DFT results

## gas-phase ligand exchange Ru(C2H5)Cp(CO)2 + SiCl4 → RuCpCl(CO)2 + SiCl3CH2CH3
ωB97X-D3(BJ) results
Ru–C bond distance (reacting bond, first reactant): 2.13 Å
Mayer bond order (MBO) of the reactive Ru–C bond in the first reactant: 0.91
Hirshfeld charge of Ru in the first reactant: 0.33 e
length of the silicon–chlorine bond that reacts in the second reactant: 2.02 Å
Si–Cl Mayer bond order in the second reactant (reacting bond): 1.25
Hirshfeld partial charge on the Si atom of the second reactant: 0.34 e

## the transition state of the gas-phase reaction Ru(C2H5)Cp(CO)2 + Si(OH)(CH3)(OSiH3)2 → Ru(OSi(CH3)(OSiH3)2)Cp(CO)2 + C2H6, singlet path; second reactant: a molecular model of a silanol beside a methyl; surface modeled: a low-k organosilicate
ωB97X-D3(BJ) results
breaking Ru–C bond length: 2.37 Å
Mayer bond order (MBO) of the Ru–C bond being broken: 0.58
breaking H–O bond length: 1.14 Å
Mayer bond order (MBO) of the H–O bond being broken: 0.47
r_Ru–O (forming bond): 2.18 Å
Mayer bond order of the developing ruthenium–oxygen bond: 0.34

## gaseous Ru(CO)2, name: dicarbonylruthenium
ωB97X-D3(BJ) results
central atom–ligand distance d(Ru–C): 1.795 Å
carbon–ruthenium–carbon angle: 86 deg

## gas-phase reaction Ru(C2H5)Cp(CO)2 + Si(OH)4 → Ru(OSi(OH)3)(C2H5)(CO)2 + CpH, second reactant: a molecular model of a silanol, in a model with no Si-H; surface modeled: silica
ωB97X-D3(BJ) results
Ru–C bond distance (reacting bond, first reactant): 2.25 Å
Mayer bond order (MBO) of the reactive Ru–C bond in the first reactant: 1.82
Hirshfeld charge of Ru in the first reactant: 0.33 e
length of the hydrogen–oxygen bond that reacts in the second reactant: 0.96 Å
H–O Mayer bond order in the second reactant (reacting bond): 0.94

## gaseous RuMe4⁺, doublet, cation of: tetramethylruthenium
ωB97X-D3(BJ) results
central atom–ligand distance d(Ru–C): 1.968 Å
C-Ru-C bond angle (min.): 108 deg
largest carbon–ruthenium–carbon bond angle: 110 deg

## gaseous Ru(C2H4), name: (ethylene)ruthenium
ωB97X-D3(BJ) results
central atom–ligand distance d(Ru–C): 2.046 Å

## gas-phase formation of Ru(C2H5)F4 and Zn(C2H5)F from RuF5 and Zn(C2H5)2 via ligand exchange
ωB97X-D3(BJ) results
distance between the newly bonded Ru and C atoms in the first product: 2.05 Å
Ru–C Mayer bond order in the first product (new bond): 0.97
Hirshfeld stockholder charge on the first product's ruthenium atom: 0.87 e
Zn-F bond length in the second product (bond formed by the reaction): 1.76 Å
Mayer bond order (MBO) of the newly formed Zn–F bond in the second product: 0.79
Hirshfeld partial charge q(Zn) in the second product: 0.56 e

## the transition state of the gas-phase protolysis RuCp2 + HCOOH → Ru(HCOO)Cp + CpH, singlet path
ωB97X-D3(BJ) results
breaking Ru–C bond length: 2.19 Å
Mayer bond order (MBO) of the Ru–C bond being broken: 2.11
breaking H–O bond length: 1.83 Å
Mayer bond order (MBO) of the H–O bond being broken: 0.07
r_Ru–O (forming bond): 2.93 Å
Mayer bond order of the developing ruthenium–oxygen bond: 0.15

## the product complex of the gas-phase protolysis Ru(EtCp)2 + CH3OH → Ru(CH3O)(EtCp) + EtCpH, singlet; EtCpH: 1-ethylcyclopentadiene
ωB97X-D3(BJ) results
Ru-C internuclear distance for the bond broken in going from reactants to products: 2.10 Å
Mayer bond order of the Ru–C bond broken in the reaction: 2.42
H-O internuclear distance for the bond broken in going from reactants to products: 2.24 Å
Mayer bond order of the H–O bond broken in the reaction: 0.00
separation of the ruthenium and oxygen atoms between which the reaction forms a bond: 2.05 Å
bond order (Mayer) of the Ru–O bond formed on going from reactants to products: 0.64

## intermediate of the gas-phase ligand exchange Ru(EtCp)2 + Al(CH3)3 → Ru(EtCp)(CH3) + Al(EtCp)(CH3)2, singlet state, old and new bonds both present
ωB97X-D3(BJ) results
Ru-C internuclear distance for the bond broken in going from reactants to products: 2.27 Å
Mayer bond order of the Ru–C bond broken in the reaction: 0.97
Al-C internuclear distance for the bond broken in going from reactants to products: 2.09 Å
Mayer bond order of the Al–C bond broken in the reaction: 0.63
separation of the ruthenium and carbon atoms between which the reaction forms a bond: 2.25 Å
bond order (Mayer) of the Ru–C bond formed on going from reactants to products: 0.51

## transition state of the gas-phase ligand exchange Ru(EtCp)2 + Al(CH3)3 → Ru(EtCp)(CH3) + Al(EtCp)(CH3)2, 2-step reaction in the singlet state, step 1
ωB97X-D3(BJ) results
Ru-C internuclear distance for the bond broken in going from reactants to products: 2.22 Å
Mayer bond order of the Ru–C bond broken in the reaction: 1.27
Al-C internuclear distance for the bond broken in going from reactants to products: 2.00 Å
Mayer bond order of the Al–C bond broken in the reaction: 0.89
separation of the ruthenium and carbon atoms between which the reaction forms a bond: 2.63 Å
bond order (Mayer) of the Ru–C bond formed on going from reactants to products: 0.24

## transition state of the gas-phase protolysis Ru(EtCp)(dmpd) + CH3OH → Ru(CH3O)(dmpd) + EtCpH, singlet path; EtCpH: 1-ethylcyclopentadiene, dmpd: 2,4-dimethylpentadienyl
ωB97X-D3(BJ) results
breaking Ru–C bond length: 2.25 Å
Mayer bond order (MBO) of the Ru–C bond being broken: 1.18
breaking H–O bond length: 1.29 Å
Mayer bond order (MBO) of the H–O bond being broken: 0.34
r_Ru–O (forming bond): 2.04 Å
Mayer bond order of the developing ruthenium–oxygen bond: 0.43

## transition state of the gas-phase ligand exchange Ru(C2H5)Cp(CO)2 + SiH2Cl2 → RuCpCl(CO)2 + SiH2ClCH2CH3, S = 0 pathway
ωB97X-D3(BJ) results
breaking Ru–C bond length: 2.90 Å
Mayer bond order (MBO) of the Ru–C bond being broken: 0.17
breaking Si–Cl bond length: 2.65 Å
Mayer bond order (MBO) of the Si–Cl bond being broken: 0.37
r_Ru–Cl (forming bond): 3.09 Å
Mayer bond order of the developing ruthenium–chlorine bond: 0.26

## gas-phase ligand exchange Ru(Me-amd)2(CO)2 + Al(CH3)3 → Ru(Me-amd)(CH3)(CO)2 + Al(Me-amd)(CH3)2, Me-amd: N,N'-dimethylacetamidinate
ωB97X-V results
distance between the newly bonded Ru and C atoms in the first product: 2.06 Å
Ru–C Mayer bond order in the first product (new bond): 1.10
Hirshfeld stockholder charge on the first product's ruthenium atom: 0.40 e

## product complex of the gas-phase protolysis RuCp2 + HCl → RuCpCl + CpH, singlet state
ωB97X-D3(BJ) results
Ru-C internuclear distance for the bond broken in going from reactants to products: 2.13 Å
Mayer bond order of the Ru–C bond broken in the reaction: 2.40
H-Cl internuclear distance for the bond broken in going from reactants to products: 2.45 Å
Mayer bond order of the H–Cl bond broken in the reaction: 0.00
separation of the ruthenium and chlorine atoms between which the reaction forms a bond: 2.41 Å
bond order (Mayer) of the Ru–Cl bond formed on going from reactants to products: 0.75

## the gas-phase reaction RuCp2 + SiCl(OSiH3)3 → RuCpCl + Si(OSiH3)3(cyclo[CHCHCHCHCH]), second reactant: a molecular model of a chloride; surface modeled: silica
ωB97X-D3(BJ) results
Ru–C bond distance (reacting bond, first reactant): 2.17 Å
Mayer bond order (MBO) of the reactive Ru–C bond in the first reactant: 2.44
Hirshfeld charge of Ru in the first reactant: 0.30 e
length of the silicon–chlorine bond that reacts in the second reactant: 2.06 Å
Si–Cl Mayer bond order in the second reactant (reacting bond): 1.12
Hirshfeld charge of the reacting Si atom in the second reactant: 0.57 e